Simulation summary

crystal; system; functional; remark; result
silicon (space group Fd-3m) substitutionally doped with boron to 9.2×10²⁰ atoms/cm³ (1.85 atomic percent); periodic neutral impurities, r2SCAN lattice of the undoped host, spin-orbit coupling neglected; TASK on r2SCAN geometries; not checked against measurements; "hole Fermi energy E_v − E_F of the undoped host at equal hole density in the rigid-band approximation 0.323 eV; Fermi-level DOS of the undoped crystal in the rigid-band approximation (RBA) at the same hole density p 4.5e+21 per eV per cm³"
germanium (space group Fd-3m) substitutionally doped with indium to 2.0×10²⁰ atoms/cm³ (0.463 atomic percent); regularly spaced neutral dopants, constrained to the pristine r2SCAN cell, no SO coupling, CBM assigned to the L point; TASK on r2SCAN geometries; not checked against measurements; "depth of the Fermi level below the VBM 0.163 eV; CBM position above E_F 0.921 eV"
4H-SiC (P63mc) with B on 2.78% of the Si sites (1.3×10²¹ cm⁻³); periodic array of neutral dopants, site beside 4 C (hexagonal), at the undoped r2SCAN lattice, site symmetry 3m, no spin-orbit coupling; LAK on r2SCAN geometries; "not checked against measurements; another form is close in energy, and other methods may prefer it"; Fermi level position below the valence band maximum of the undoped host at the same hole concentration with a jellium background 0.199 eV
2H-WSe2 (P63/mmc) with V on 3.12% of the W sites (5.0×10²⁰ cm⁻³); bulk layered crystal, periodic array of neutral dopants, at the undoped r2SCAN+rVV10 lattice, no spin-orbit coupling; TASK on r2SCAN+rVV10 geometries; "not checked against measurements; the sampled k-points may miss some valleys"; Fermi level position below the valence band maximum of the undoped host at the same hole concentration with a jellium background 0.265 eV